Calculated properties

At the r2SCAN+rVV10 level, BaFe2Hg3O12Os2 in Pn-3 (remark: the magnetic order is undecided) shows a net moment of 0.00 μB/atom. At the r2SCAN+rVV10 level, GeIn2PdTe5 in P31m shows a net moment of 0.00 μB/atom.